| Crystal | Space group | Case | Theory | Remark | Smallest-magnitude principal value of the ⁶⁹Ga hyperfine tensor [MHz] | Gallium-69 hyperfine parameter along the principal axis of second-strongest coupling [MHz] | Gallium-69 hyperfine parameter along the principal axis of strongest coupling [MHz] |
|---|---|---|---|---|---|---|---|
| wurtzite GaN | - | complex of a silicon substitutional on gallium and a manganese substitutional on gallium, charge 0, spin 5/2, about Cs symmetry, nucleus: Ga with 4 N at 1.90 to 1.96 Å, 3.19 Å from the atom with the most spin, mean of 2 alike | HSE06 | the isotropic part lacks core polarization | 7.59 | 8.41 | 9.78 |
| beta-Ga₂O₃ | C2/m | complex of a nitrogen substitutional on oxygen and a magnesium substitutional on gallium, charge +3, spin 1/2, on the O site with 3 Ga at a mean 1.91 Å and the Ga site with 6 O at a mean 2.00 Å, about C1 symmetry, nucleus: Ga with 4 O at 1.79 to 2.03 Å, 2.76 Å from the atom with the most spin | HSE06 | the isotropic part lacks core polarization | 36.8 | 37.3 | 53.7 |